Calculated properties

Q: What does r²SCAN give for HfZrO4 in I41md?
A: The V/N is 11 Å³ per atom.

Q: What does r2SCAN + spin-orbit coupling give for Tl2GeS3 in P-1?
A: The undoped Seebeck coefficient at 900 K in the density-of-states scattering model is -319 μV K⁻¹.